Simulation summary

formula & space group & system & measured & method & remark & formation enthalpy [eV atom⁻¹] \\
\hline
InAl3O6 & Cm & - & - & LDA & doubtful: it includes the strain energy of another functional's geometry & -2.74 \\
LiAsZr$_{2}$O$_{6}$ & #123 & - & - & PBE & - & -2.04 \\
rock-salt VC & Fm-3m & - & formation enthalpy = -105.1 kJ/mol (B1, 298 K) & PBE & - & -0.50 \\
ordered InP$_{0.25}$As$_{0.75}$ & #65 & - & - & LDA & - & -0.06 \\
AlMoN$_{2}$ & #166 & - & - & LDA & doubtful: it includes the strain energy of another functional's geometry & -1.12 \\
gamma′-Fe$_{4}$C & #221 & spins ferromagnetic & - & PBE & - & 0.10 \\
ordered Ga$_{0.25}$Sc$_{0.75}$N & #187 & - & - & PET-MAD-S 1.6 (machine-learned potential) & - & -1.64 \\
NbZr2Mo3N6 & P3m1 & - & - & r2SCAN & - & -0.90 \\
ordered SnSe$_{0.2}$Te$_{0.8}$ & #12 & - & - & rSCAN & doubtful: it includes the strain energy of another functional's geometry & -0.28 \\
GeSn2 & I-4m2 & - & - & r2SCAN+rVV10 & - & 0.04 \\
TaIrO4 & Pmn21 & - & - & PBEsol & - & -1.82 \\
Eu4Cu3In8Ga8 & P4/mmm & - & - & PBE+U & - & -0.26 \\